DFT results

| Crystal | Symmetry | Case | Theory | Result |
|---|---|---|---|---|
| Co2NiAl | I-4m2 | (100) surface, 9.1 Å film | r2SCAN meta-GGA | D(E) averaged from about 0.2 eV below to about 0.2 eV above EF 0.767 states/eV per atom; spin polarization P close to the Fermi level -55.52 %; maximum atom-resolved spin moment 1.944 Bohr magnetons |
| orthorhombic Ba₂O₅W | #62 | substitutional copper on the tungsten site (Cu_W), site fraction 1/4 | r²SCAN+rVV10 | total magnetization of the cell 1 Bohr magnetons; maximum atom-resolved spin moment 0.607 Bohr magnetons |